DFT results

WMo₃Co₄ (P-6m2), platinum atom occupying a cobalt lattice site (next to 6 Co, 3 Mo and 3 W), 6.25% Pt substitution / PBEsol / spin polarization ratio near the Fermi energy: -12.33 %
HfZrS₄ (P2/m), 2D sheet, number of layers: 3 / r²SCAN+D3(BJ)-ATM / ionization potential: 6.73 eV
Ge₃Sn₂SiN₈ (Pm) / PET-OMat-S (machine-learned potential) / Voigt–Reuss–Hill shear modulus: 65.38 GPa / E_Hill: 171.5 GPa / ω_max(Γ) of the simulation cell: 901.0 1/cm / alloy formation enthalpy from the Pm parent compounds Ge₃Si₃N₈ and Ge₃Sn₃N₈: 13.63 meV atom⁻¹ / Voigt-Reuss-Hill Poisson ratio ν_VRH: 0.312 / estimated Vickers hardness (empirical correlation): 9.872 GPa
(10-10)-oriented HfTaC₂ surface (R-3m), slab thickness = 4.6 Å / PBE / density of states N(E) averaged over approximately E_F ± 0.2 eV: 0.575 states/eV per atom